{"formula": "C1 N1 Nb1 Ta1", "sg": "#160", "xc": "PBEsol+SOC", "remark": "doubtful: it includes the strain energy of another functional's geometry", "formation energy [eV per atom]": -0.93}
{"formula": "HfNb3PdIn", "sg": "P1", "xc": "DFT (r2SCAN)", "volume [A^3/atom]": 18.4}
{"formula": "PdPtAuCu2", "sg": "Cm", "case": "at 2.5 GPa", "xc": "DFT (r2SCAN)", "volume [A^3/atom]": 14.1}
{"formula": "intermetallic BaPdZn₂Sn", "sg": "#44", "case": "at 2 gigapascals", "xc": "HSE12s", "electronic density of states near the Fermi level (within about 0.2 eV) [states/eV per atom]": 0.285}